Relaxed structures from a DFT study of Co at the coincidence interface of Cu(111) with Al-terminated wurtzite AlN(0001)

They can include metastable forms and reference structures, such as a clean host or a free molecule. Learned potentials proposed many of the starting structures, and made any amorphous part.

A periodic cell (Al36CoCu90N36, net moment 1.8 μB), relaxed in r2SCAN with the first 31 atoms held:
163
Lattice="8.849 2.1896 0 -6.3207 6.5687 0 0 0 24.834" pbc="T T T"
Al -0.415 1.695 21.163
Al 2.532 2.424 21.188
Al 5.483 3.158 21.188
Al -2.521 3.887 21.188
Al 0.422 4.62 21.188
Al 3.372 5.347 21.188
Al -4.635 6.074 21.163
Al -1.684 6.802 21.188
Al 1.267 7.54 21.163
N 2.532 8.752 21.696
N -2.098 2.185 21.773
N 0.848 2.913 21.769
N 1.684 5.836 21.773
N 4.638 6.561 21.769
N -3.369 7.286 21.773
N -0.419 8.024 21.769
N 3.796 3.643 21.854
N -1.261 5.103 21.875
Cu 6.308 2.039 23.657
Cu -1.423 2.164 23.677
Cu 3.806 2.225 23.672
Cu 1.15 2.269 23.657
Cu 2.563 4.343 23.672
Cu 5.019 4.361 23.672
Cu 1.365 6.432 23.677
Cu 3.929 6.621 23.657
Cu -3.725 6.712 23.677
Cu 2.532 8.752 23.653
Cu -0.07 4.348 23.751
Cu -2.51 4.449 23.751
Cu -1.202 6.512 23.751
Cu -0.019 1.45 0.857
Cu 5.041 1.442 0.902
Cu 2.501 1.485 0.884
Cu -1.273 3.617 0.937
Cu 3.795 3.64 0.905
Cu 6.308 3.596 0.883
Cu 1.268 3.659 0.901
Cu -5.044 5.849 0.857
Cu 0.027 5.831 0.938
Cu 2.575 5.838 0.882
Cu 5.075 5.818 0.9
Cu -2.54 5.85 0.937
Cu 1.278 8 0.858
Cu 1.263 0.712 2.951
Cu -2.531 2.894 2.975
Cu 0.005 2.899 2.97
Cu 2.529 2.903 2.967
Cu 5.057 2.902 2.966
Cu 7.587 2.9 2.951
Cu -3.796 5.089 2.969
Cu -1.264 5.091 2.984
Cu 1.273 5.093 2.976
Cu 3.795 5.092 2.966
Cu -2.532 7.288 2.978
Cu 0.001 7.287 2.97
Cu 2.53 7.283 2.95
Cu -1.269 2.17 5.027
Cu 1.265 2.164 5.024
Cu 3.794 2.168 5.029
Cu 6.317 2.17 5.024
Cu -2.533 4.359 5.042
Cu -0.004 4.353 5.041
Cu 2.524 4.35 5.028
Cu 5.049 4.359 5.029
Cu -3.792 6.546 5.028
Cu -1.265 6.545 5.042
Cu 1.259 6.542 5.027
Cu 3.785 6.544 5.024
Cu 2.525 8.736 5.013
Cu -0.008 1.437 7.076
Cu 2.532 1.436 7.087
Cu 5.051 1.432 7.099
Cu -1.276 3.625 7.117
Cu 1.257 3.619 7.099
Cu 3.785 3.622 7.088
Cu 6.304 3.629 7.085
Cu -5.058 5.81 7.076
Cu -2.529 5.813 7.119
Cu -0.008 5.804 7.114
Cu 2.521 5.799 7.083
Cu 5.049 5.813 7.1
Cu 1.254 7.997 7.073
Cu 1.267 0.702 9.11
Cu 5.034 2.893 9.149
Cu 7.563 2.894 9.106
Cu 3.781 5.063 9.15
Cu 2.515 7.249 9.105
Cu -2.546 2.888 9.174
Cu -0.004 2.891 9.16
Cu 2.528 2.893 9.151
Cu -3.802 5.067 9.164
Cu -1.275 5.076 9.214
Cu 1.255 5.068 9.171
Cu -2.535 7.271 9.177
Cu -0.019 7.267 9.157
Co 2.514 8.717 11.101
Cu -1.256 2.141 11.214
Cu 1.26 2.131 11.204
Cu 6.318 2.167 11.194
Cu -3.822 6.514 11.225
Cu 3.758 6.529 11.204
Cu 1.246 6.551 11.212
Cu 3.78 2.149 11.281
Cu -2.546 4.331 11.321
Cu -0.004 4.339 11.314
Cu 2.511 4.341 11.28
Cu 5.048 4.342 11.276
Cu -1.281 6.541 11.316
Al 2.959 0.742 13.595
Al 0.838 2.915 13.595
Al 3.795 3.644 13.581
Al -4.206 4.386 13.597
Al 6.728 4.372 13.596
Al -1.26 5.103 13.594
Al 1.702 5.823 13.595
Al -6.317 6.566 13.611
Al -0.412 8.015 13.597
N -0.428 1.703 14.249
N 2.528 2.436 14.249
N 5.477 3.151 14.247
N -2.526 3.89 14.246
N 0.425 4.617 14.246
N 3.384 5.348 14.248
N -1.68 6.806 14.246
N 1.271 7.527 14.249
N -4.623 6.086 14.251
Al 5.48 3.157 16.15
Al -0.421 1.7 16.154
Al 2.532 2.429 16.151
Al -2.527 3.889 16.15
Al 0.425 4.615 16.15
Al 3.376 5.346 16.15
Al -4.628 6.08 16.154
Al -1.68 6.808 16.15
Al 1.268 7.533 16.154
N 0.848 2.915 16.767
N 3.796 3.644 16.765
N 6.74 4.377 16.765
N -1.26 5.104 16.763
N 1.69 5.828 16.765
N -6.317 6.564 16.759
N 4.639 6.563 16.766
N -3.362 7.297 16.766
N -0.419 8.024 16.766
Al -2.105 2.187 18.667
Al 0.849 2.915 18.668
Al 3.796 3.644 18.661
Al -1.26 5.104 18.661
Al 1.687 5.83 18.667
Al 4.639 6.561 18.668
Al -3.364 7.293 18.667
Al -0.42 8.024 18.668
Al 2.532 8.753 18.662
N -0.419 1.702 19.26
N 2.538 2.43 19.285
N 5.476 3.161 19.285
N -2.521 3.893 19.286
N 0.419 4.617 19.286
N 3.374 5.34 19.285
N -4.627 6.076 19.26
N -1.679 6.801 19.286
N 1.265 7.533 19.26

A periodic cell (Al36CoCu90N36, net moment 1.9 μB), relaxed in r2SCAN with the first 31 atoms held:
163
Lattice="8.849 2.1896 0 -6.3207 6.5687 0 0 0 24.834" pbc="T T T"
Al -0.415 1.695 21.163
Al 2.532 2.424 21.188
Al 5.483 3.158 21.188
Al -2.521 3.887 21.188
Al 0.422 4.62 21.188
Al 3.372 5.347 21.188
Al -4.635 6.074 21.163
Al -1.684 6.802 21.188
Al 1.267 7.54 21.163
N 2.532 8.752 21.696
N -2.098 2.185 21.773
N 0.848 2.913 21.769
N 1.684 5.836 21.773
N 4.638 6.561 21.769
N -3.369 7.286 21.773
N -0.419 8.024 21.769
N 3.796 3.643 21.854
N -1.261 5.103 21.875
Cu 6.308 2.039 23.657
Cu -1.423 2.164 23.677
Cu 3.806 2.225 23.672
Cu 1.15 2.269 23.657
Cu 2.563 4.343 23.672
Cu 5.019 4.361 23.672
Cu 1.365 6.432 23.677
Cu 3.929 6.621 23.657
Cu -3.725 6.712 23.677
Cu 2.532 8.752 23.653
Cu -0.07 4.348 23.751
Cu -2.51 4.449 23.751
Cu -1.202 6.512 23.751
Cu 5.04 1.443 0.903
Cu -0.02 1.451 0.858
Cu 2.5 1.486 0.885
Cu -1.274 3.619 0.938
Cu 3.794 3.64 0.906
Cu 6.308 3.596 0.884
Cu 1.268 3.66 0.902
Cu -5.045 5.849 0.857
Cu 0.025 5.831 0.939
Cu 2.575 5.838 0.883
Cu 5.074 5.819 0.901
Cu -2.541 5.851 0.938
Cu 1.277 8 0.858
Cu 1.261 0.713 2.953
Cu -2.532 2.895 2.976
Cu 0.004 2.9 2.971
Cu 2.528 2.905 2.969
Cu 5.055 2.902 2.969
Cu 7.586 2.901 2.952
Cu -3.798 5.091 2.97
Cu -1.266 5.093 2.986
Cu 1.272 5.095 2.976
Cu 3.794 5.093 2.967
Cu -2.534 7.289 2.979
Cu -0.001 7.288 2.971
Cu 2.528 7.284 2.951
Cu -1.271 2.171 5.028
Cu 1.263 2.166 5.024
Cu 3.791 2.169 5.033
Cu 6.315 2.171 5.027
Cu -2.536 4.361 5.042
Cu -0.006 4.356 5.042
Cu 2.523 4.354 5.03
Cu 5.047 4.36 5.031
Cu -3.795 6.549 5.03
Cu -1.268 6.547 5.046
Cu 1.256 6.544 5.029
Cu 3.783 6.547 5.024
Cu 2.523 8.737 5.016
Cu -0.01 1.439 7.081
Cu 2.525 1.438 7.093
Cu 5.047 1.436 7.103
Cu -1.279 3.629 7.117
Cu 1.256 3.621 7.1
Cu 3.784 3.625 7.093
Cu 6.305 3.631 7.089
Cu -5.062 5.811 7.08
Cu -2.534 5.816 7.119
Cu -0.011 5.806 7.118
Cu 2.518 5.805 7.086
Cu 5.043 5.814 7.1
Cu 1.25 7.999 7.078
Cu 1.262 0.697 9.119
Cu 7.564 2.894 9.113
Cu 2.509 7.258 9.115
Cu -2.551 2.888 9.172
Co -0.007 2.898 9.168
Cu 2.526 2.893 9.156
Cu 5.033 2.896 9.155
Cu -3.807 5.066 9.164
Cu -1.282 5.082 9.215
Cu 1.253 5.077 9.174
Cu 3.775 5.069 9.155
Cu -2.542 7.272 9.18
Cu -0.028 7.272 9.16
Cu 2.509 8.72 11.123
Cu -1.267 2.145 11.208
Cu 1.261 2.123 11.205
Cu 6.314 2.173 11.2
Cu -3.82 6.507 11.227
Cu 3.747 6.531 11.209
Cu 1.234 6.552 11.216
Cu 3.78 2.15 11.285
Cu -2.551 4.331 11.321
Cu -0.009 4.342 11.313
Cu 2.5 4.336 11.28
Cu 5.038 4.351 11.282
Cu -1.284 6.545 11.326
Al 2.965 0.743 13.594
Al 0.84 2.918 13.598
Al 3.796 3.644 13.577
Al -4.198 4.383 13.593
Al 6.723 4.372 13.591
Al -1.259 5.103 13.594
Al 1.701 5.815 13.593
Al -6.315 6.562 13.613
Al -0.415 8.009 13.596
N -0.428 1.7 14.239
N 5.477 3.147 14.247
N 3.386 5.349 14.246
N -4.622 6.086 14.243
N 1.273 7.525 14.242
N 2.528 2.435 14.25
N -2.522 3.889 14.25
N 0.424 4.615 14.251
N -1.68 6.804 14.251
Al -0.421 1.699 16.149
Al 5.48 3.156 16.149
Al 3.377 5.346 16.148
Al 2.533 2.429 16.151
Al -2.526 3.888 16.152
Al 0.425 4.614 16.153
Al -4.627 6.079 16.151
Al -1.679 6.806 16.153
Al 1.269 7.531 16.151
N 0.847 2.913 16.765
N 3.797 3.644 16.765
N 6.742 4.375 16.764
N -1.26 5.103 16.766
N 1.691 5.828 16.765
N 4.639 6.563 16.765
N -3.363 7.296 16.766
N -0.417 8.023 16.765
N 2.533 8.753 16.754
Al -2.105 2.187 18.666
Al 0.849 2.914 18.668
Al 3.797 3.644 18.661
Al -1.26 5.103 18.663
Al 1.688 5.83 18.667
Al 4.639 6.561 18.668
Al -3.364 7.293 18.667
Al -0.419 8.024 18.667
Al 2.532 8.752 18.66
N -0.419 1.701 19.259
N 2.538 2.43 19.284
N 5.477 3.161 19.284
N -2.521 3.892 19.286
N 0.42 4.617 19.286
N 3.374 5.34 19.284
N -4.628 6.075 19.259
N -1.679 6.801 19.286
N 1.265 7.533 19.259

A periodic cell (Al36CoCu90N36, net moment 1.9 μB), relaxed in r2SCAN with the first 31 atoms held:
163
Lattice="8.849 2.1896 0 -6.3207 6.5687 0 0 0 24.834" pbc="T T T"
Al -0.415 1.695 21.163
Al 2.532 2.424 21.188
Al 5.483 3.158 21.188
Al -2.521 3.887 21.188
Al 0.422 4.62 21.188
Al 3.372 5.347 21.188
Al -4.635 6.074 21.163
Al -1.684 6.802 21.188
Al 1.267 7.54 21.163
N 2.532 8.752 21.696
N -2.098 2.185 21.773
N 0.848 2.913 21.769
N 1.684 5.836 21.773
N 4.638 6.561 21.769
N -3.369 7.286 21.773
N -0.419 8.024 21.769
N 3.796 3.643 21.854
N -1.261 5.103 21.875
Cu 6.308 2.039 23.657
Cu -1.423 2.164 23.677
Cu 3.806 2.225 23.672
Cu 1.15 2.269 23.657
Cu 2.563 4.343 23.672
Cu 5.019 4.361 23.672
Cu 1.365 6.432 23.677
Cu 3.929 6.621 23.657
Cu -3.725 6.712 23.677
Cu 2.532 8.752 23.653
Cu -0.07 4.348 23.751
Cu -2.51 4.449 23.751
Cu -1.202 6.512 23.751
Cu 5.042 1.442 0.902
Cu -0.018 1.45 0.858
Cu 2.502 1.485 0.885
Cu -1.272 3.618 0.938
Cu 3.796 3.64 0.906
Cu 6.309 3.596 0.884
Cu 1.27 3.659 0.901
Cu -5.043 5.848 0.858
Cu 0.027 5.831 0.939
Cu 2.577 5.838 0.884
Cu 5.076 5.818 0.901
Cu -2.539 5.851 0.939
Cu 1.278 8 0.858
Cu 1.264 0.712 2.953
Cu -2.529 2.893 2.975
Cu 0.007 2.899 2.97
Cu 2.531 2.904 2.969
Cu 5.058 2.901 2.969
Cu 7.59 2.9 2.951
Cu -3.794 5.088 2.97
Cu -1.261 5.091 2.987
Cu 1.275 5.093 2.977
Cu 3.797 5.092 2.969
Cu -2.53 7.287 2.979
Cu 0.003 7.287 2.971
Cu 2.532 7.284 2.952
Cu -1.265 2.169 5.027
Cu 1.267 2.164 5.026
Cu 3.796 2.168 5.031
Cu 6.321 2.17 5.026
Cu -2.53 4.357 5.043
Cu 0 4.354 5.043
Cu 2.528 4.351 5.032
Cu 5.052 4.358 5.031
Cu -3.79 6.545 5.028
Cu -1.262 6.545 5.044
Cu 1.262 6.542 5.03
Cu 3.789 6.545 5.027
Cu 2.528 8.735 5.016
Cu -0.004 1.437 7.08
Cu 2.535 1.433 7.092
Cu 5.053 1.434 7.102
Cu -1.271 3.624 7.117
Cu 1.262 3.621 7.101
Cu 3.788 3.62 7.093
Cu 6.311 3.628 7.087
Cu -5.053 5.811 7.082
Cu -2.527 5.81 7.12
Cu -0.006 5.806 7.118
Cu 2.524 5.803 7.088
Cu 5.05 5.809 7.101
Cu 1.26 7.998 7.078
Cu 1.265 0.696 9.12
Cu 7.574 2.897 9.115
Cu 2.516 7.255 9.116
Cu -2.538 2.886 9.175
Cu 0.004 2.894 9.162
Cu 2.53 2.891 9.155
Cu 5.042 2.899 9.151
Cu -3.798 5.06 9.163
Cu -1.267 5.074 9.217
Cu 1.261 5.072 9.175
Cu 3.781 5.065 9.155
Co -2.531 7.268 9.19
Cu -0.015 7.271 9.156
Cu 2.515 8.719 11.127
Cu 1.269 2.127 11.205
Cu -1.249 2.151 11.216
Cu 6.323 2.174 11.194
Cu -3.818 6.506 11.224
Cu 1.243 6.55 11.213
Cu 3.757 6.53 11.207
Cu 3.791 2.156 11.279
Cu -2.543 4.335 11.321
Cu 0.004 4.337 11.326
Cu 2.511 4.338 11.284
Cu 5.05 4.352 11.281
Cu -1.27 6.542 11.318
Al 2.961 0.743 13.6
Al 0.834 2.919 13.59
Al 3.794 3.643 13.575
Al -4.202 4.384 13.592
Al 6.723 4.376 13.595
Al -1.259 5.102 13.594
Al 1.697 5.814 13.595
Al -6.318 6.565 13.616
Al -0.415 8.01 13.592
N -0.431 1.701 14.243
N 2.525 2.436 14.247
N 5.477 3.148 14.246
N 3.384 5.348 14.245
N -4.625 6.087 14.245
N -1.681 6.805 14.248
N 1.272 7.525 14.242
N -2.526 3.891 14.251
N 0.422 4.615 14.254
Al 2.531 2.429 16.149
Al 5.479 3.156 16.148
Al 3.376 5.346 16.147
Al -0.423 1.7 16.151
Al -2.527 3.889 16.152
Al 0.424 4.614 16.154
Al -4.629 6.079 16.153
Al -1.68 6.807 16.152
Al 1.267 7.532 16.151
N 0.846 2.913 16.767
N 3.795 3.644 16.763
N 6.74 4.376 16.765
N -1.261 5.104 16.766
N 1.69 5.828 16.765
N 4.637 6.563 16.765
N -3.364 7.297 16.765
N -0.419 8.024 16.765
N 2.531 8.753 16.755
Al 0.848 2.914 18.668
Al 3.796 3.644 18.66
Al 6.743 4.377 18.667
Al -1.261 5.104 18.663
Al 1.687 5.83 18.666
Al 4.638 6.561 18.668
Al -3.364 7.293 18.667
Al -0.42 8.024 18.667
Al 2.531 8.753 18.661
N -0.42 1.701 19.259
N 2.538 2.43 19.284
N 5.476 3.161 19.284
N -2.522 3.892 19.286
N 0.419 4.617 19.286
N 3.373 5.34 19.284
N -4.628 6.076 19.259
N -1.679 6.801 19.286
N 1.264 7.533 19.259

A periodic cell (Al36CoCu90N36, net moment 1.9 μB), relaxed in r2SCAN with the first 31 atoms held:
163
Lattice="8.849 2.1896 0 -6.3207 6.5687 0 0 0 24.834" pbc="T T T"
Al -0.415 1.695 21.163
Al 2.532 2.424 21.188
Al 5.483 3.158 21.188
Al -2.521 3.887 21.188
Al 0.422 4.62 21.188
Al 3.372 5.347 21.188
Al -4.635 6.074 21.163
Al -1.684 6.802 21.188
Al 1.267 7.54 21.163
N 2.532 8.752 21.696
N -2.098 2.185 21.773
N 0.848 2.913 21.769
N 1.684 5.836 21.773
N 4.638 6.561 21.769
N -3.369 7.286 21.773
N -0.419 8.024 21.769
N 3.796 3.643 21.854
N -1.261 5.103 21.875
Cu 6.308 2.039 23.657
Cu -1.423 2.164 23.677
Cu 3.806 2.225 23.672
Cu 1.15 2.269 23.657
Cu 2.563 4.343 23.672
Cu 5.019 4.361 23.672
Cu 1.365 6.432 23.677
Cu 3.929 6.621 23.657
Cu -3.725 6.712 23.677
Cu 2.532 8.752 23.653
Cu -0.07 4.348 23.751
Cu -2.51 4.449 23.751
Cu -1.202 6.512 23.751
Cu -0.019 1.45 0.858
Cu 5.042 1.442 0.903
Cu 2.501 1.486 0.885
Cu -1.272 3.618 0.938
Cu 3.795 3.64 0.906
Cu 6.309 3.596 0.883
Cu 1.269 3.659 0.902
Cu -5.044 5.849 0.857
Cu 0.027 5.831 0.938
Cu 2.576 5.838 0.884
Cu 5.075 5.818 0.9
Cu -2.54 5.851 0.938
Cu 1.278 8 0.858
Cu 1.263 0.712 2.953
Cu -2.53 2.894 2.975
Cu 0.006 2.899 2.971
Cu 2.53 2.904 2.97
Cu 5.058 2.901 2.969
Cu 7.588 2.9 2.952
Cu -3.796 5.088 2.97
Cu -1.263 5.092 2.986
Cu 1.274 5.094 2.976
Cu 3.796 5.092 2.968
Cu -2.532 7.287 2.978
Cu 0.002 7.287 2.971
Cu 2.531 7.284 2.952
Cu -1.268 2.169 5.029
Cu 1.265 2.164 5.026
Cu 3.794 2.168 5.031
Cu 6.319 2.17 5.027
Cu -2.532 4.358 5.042
Cu -0.003 4.354 5.043
Cu 2.526 4.352 5.03
Cu 5.051 4.359 5.031
Cu -3.791 6.545 5.029
Cu -1.264 6.546 5.044
Cu 1.26 6.543 5.03
Cu 3.786 6.545 5.026
Cu 2.526 8.736 5.016
Cu -0.005 1.438 7.081
Cu 2.531 1.435 7.092
Cu 5.05 1.435 7.102
Cu -1.275 3.626 7.117
Cu 1.261 3.62 7.102
Cu 3.785 3.622 7.093
Cu 6.309 3.628 7.088
Cu -5.058 5.808 7.08
Cu -2.528 5.81 7.118
Cu -0.008 5.807 7.115
Cu 2.521 5.801 7.088
Cu 5.049 5.812 7.1
Cu 1.255 7.998 7.079
Cu 1.264 0.693 9.117
Cu 7.569 2.893 9.116
Cu 2.513 7.256 9.115
Cu -2.542 2.888 9.175
Cu -0.003 2.892 9.16
Co 2.529 2.888 9.175
Cu 5.041 2.896 9.152
Cu -3.799 5.063 9.163
Cu -1.275 5.075 9.218
Cu 1.254 5.074 9.17
Cu 3.779 5.069 9.152
Cu -2.533 7.267 9.176
Cu -0.022 7.269 9.158
Cu 2.515 8.717 11.127
Cu -1.258 2.148 11.216
Cu 1.257 2.121 11.207
Cu 6.32 2.171 11.197
Cu -3.814 6.51 11.219
Cu 1.24 6.547 11.211
Cu 3.755 6.531 11.208
Cu 3.792 2.144 11.281
Cu -2.547 4.33 11.331
Cu -0.002 4.334 11.316
Cu 2.506 4.343 11.277
Cu 5.043 4.349 11.275
Cu -1.278 6.54 11.326
Al 2.966 0.74 13.592
Al 0.832 2.918 13.594
Al 3.797 3.645 13.579
Al -4.201 4.384 13.594
Al 6.722 4.377 13.595
Al -1.259 5.102 13.596
Al 1.7 5.815 13.592
Al -6.317 6.568 13.616
Al -0.42 8.01 13.593
N -0.433 1.702 14.246
N 2.526 2.435 14.241
N 5.477 3.148 14.247
N 3.386 5.349 14.247
N -4.624 6.088 14.243
N 1.271 7.527 14.238
N -2.525 3.891 14.253
N 0.424 4.616 14.252
N -1.68 6.803 14.254
Al 2.531 2.429 16.147
Al 5.48 3.156 16.149
Al 3.376 5.347 16.149
Al 1.267 7.532 16.149
Al -0.423 1.7 16.153
Al -2.527 3.889 16.154
Al 0.424 4.615 16.153
Al -4.628 6.08 16.151
Al -1.68 6.806 16.154
N 0.847 2.913 16.765
N 3.795 3.644 16.763
N 6.739 4.376 16.766
N -1.26 5.103 16.767
N 1.69 5.829 16.764
N 4.638 6.564 16.766
N -3.364 7.297 16.764
N -0.418 8.024 16.765
N 2.531 8.753 16.754
Al 0.849 2.915 18.668
Al 3.795 3.644 18.66
Al 6.743 4.377 18.668
Al -1.261 5.103 18.663
Al 1.687 5.83 18.666
Al 4.638 6.561 18.668
Al -3.364 7.293 18.666
Al -0.42 8.024 18.667
Al 2.531 8.753 18.66
N -0.419 1.701 19.259
N 2.538 2.43 19.284
N 5.476 3.161 19.284
N -2.522 3.892 19.286
N 0.419 4.617 19.286
N 3.373 5.34 19.284
N -4.628 6.076 19.259
N -1.679 6.801 19.286
N 1.265 7.533 19.259

A periodic cell (Al36CoCu90N36, net moment 1.9 μB), relaxed in r2SCAN with the first 31 atoms held:
163
Lattice="8.849 2.1896 0 -6.3207 6.5687 0 0 0 24.834" pbc="T T T"
Al -0.415 1.695 21.163
Al 2.532 2.424 21.188
Al 5.483 3.158 21.188
Al -2.521 3.887 21.188
Al 0.422 4.62 21.188
Al 3.372 5.347 21.188
Al -4.635 6.074 21.163
Al -1.684 6.802 21.188
Al 1.267 7.54 21.163
N 2.532 8.752 21.696
N -2.098 2.185 21.773
N 0.848 2.913 21.769
N 1.684 5.836 21.773
N 4.638 6.561 21.769
N -3.369 7.286 21.773
N -0.419 8.024 21.769
N 3.796 3.643 21.854
N -1.261 5.103 21.875
Cu 6.308 2.039 23.657
Cu -1.423 2.164 23.677
Cu 3.806 2.225 23.672
Cu 1.15 2.269 23.657
Cu 2.563 4.343 23.672
Cu 5.019 4.361 23.672
Cu 1.365 6.432 23.677
Cu 3.929 6.621 23.657
Cu -3.725 6.712 23.677
Cu 2.532 8.752 23.653
Cu -0.07 4.348 23.751
Cu -2.51 4.449 23.751
Cu -1.202 6.512 23.751
Cu 5.042 1.443 0.903
Cu -0.019 1.45 0.858
Cu 2.501 1.486 0.884
Cu -1.272 3.619 0.938
Cu 3.796 3.64 0.906
Cu 6.309 3.596 0.884
Cu 1.269 3.66 0.902
Cu -5.043 5.849 0.857
Cu 0.027 5.831 0.939
Cu 2.577 5.838 0.883
Cu 5.076 5.819 0.901
Cu -2.539 5.851 0.938
Cu 1.278 8 0.858
Cu 1.264 0.713 2.952
Cu -2.529 2.894 2.976
Cu 0.007 2.9 2.971
Cu 2.531 2.905 2.97
Cu 5.058 2.903 2.969
Cu 7.588 2.9 2.951
Cu -3.795 5.09 2.97
Cu -1.262 5.092 2.987
Cu 1.275 5.094 2.976
Cu 3.796 5.093 2.968
Cu -2.531 7.289 2.978
Cu 0.002 7.288 2.971
Cu 2.532 7.285 2.951
Cu -1.266 2.171 5.028
Cu 1.267 2.167 5.026
Cu 3.796 2.169 5.033
Cu 6.319 2.171 5.026
Cu -2.531 4.359 5.042
Cu 0 4.355 5.042
Cu 2.527 4.353 5.032
Cu 5.052 4.36 5.032
Cu -3.79 6.548 5.029
Cu -1.263 6.548 5.043
Cu 1.262 6.545 5.029
Cu 3.789 6.546 5.026
Cu 2.528 8.737 5.014
Cu -0.004 1.438 7.078
Cu 2.532 1.438 7.09
Cu 5.053 1.434 7.103
Cu -1.272 3.627 7.119
Cu 1.26 3.623 7.102
Cu 3.788 3.624 7.093
Cu 6.309 3.628 7.088
Cu -5.056 5.813 7.079
Cu -2.527 5.814 7.12
Cu -0.005 5.807 7.117
Cu 2.526 5.805 7.087
Cu 5.053 5.814 7.103
Cu 1.258 8.001 7.077
Cu 1.267 0.7 9.118
Cu 7.574 2.897 9.114
Cu 2.517 7.26 9.114
Cu -2.541 2.886 9.174
Cu 0.007 2.895 9.161
Cu 2.533 2.893 9.157
Cu 5.04 2.898 9.155
Cu -3.802 5.065 9.163
Co -1.271 5.08 9.223
Cu 1.264 5.076 9.172
Cu 3.782 5.066 9.156
Cu -2.537 7.276 9.177
Cu -0.018 7.277 9.158
Cu 2.52 8.722 11.125
Cu 1.269 2.129 11.209
Cu -1.25 2.154 11.21
Cu 6.326 2.178 11.2
Cu -3.811 6.512 11.219
Cu 3.755 6.533 11.208
Cu 1.242 6.551 11.208
Cu 3.79 2.152 11.288
Cu -2.548 4.331 11.323
Cu 0.008 4.339 11.318
Cu 2.512 4.341 11.286
Cu 5.049 4.351 11.283
Cu -1.276 6.552 11.319
Al 2.963 0.744 13.591
Al 0.837 2.92 13.591
Al 3.795 3.644 13.578
Al -4.201 4.382 13.592
Al 6.723 4.374 13.592
Al -1.261 5.103 13.603
Al 1.701 5.815 13.591
Al -6.317 6.565 13.615
Al -0.418 8.011 13.592
N -0.43 1.702 14.241
N 2.526 2.436 14.248
N 5.477 3.148 14.247
N 3.385 5.348 14.247
N -4.624 6.086 14.242
N 1.271 7.526 14.24
N -2.524 3.89 14.251
N 0.423 4.617 14.251
N -1.681 6.804 14.251
Al -0.422 1.7 16.15
Al 2.532 2.429 16.149
Al 5.479 3.156 16.148
Al 3.376 5.346 16.149
Al 1.267 7.532 16.149
Al -2.527 3.888 16.153
Al 0.425 4.615 16.153
Al -4.628 6.079 16.15
Al -1.68 6.807 16.153
N 0.847 2.914 16.765
N 3.796 3.644 16.764
N 6.741 4.375 16.765
N -1.261 5.103 16.766
N 1.69 5.829 16.765
N 4.638 6.563 16.765
N -3.364 7.296 16.765
N -0.418 8.024 16.765
N 2.532 8.753 16.753
Al 0.848 2.914 18.668
Al 3.796 3.644 18.661
Al 6.744 4.376 18.667
Al -1.261 5.103 18.663
Al 1.687 5.83 18.666
Al 4.638 6.561 18.668
Al -3.364 7.293 18.667
Al -0.42 8.024 18.667
Al 2.532 8.753 18.66
N -0.419 1.701 19.259
N 2.538 2.43 19.284
N 5.476 3.161 19.284
N -2.522 3.892 19.286
N 0.419 4.617 19.286
N 3.374 5.34 19.284
N -4.628 6.076 19.259
N -1.679 6.801 19.286
N 1.265 7.534 19.259
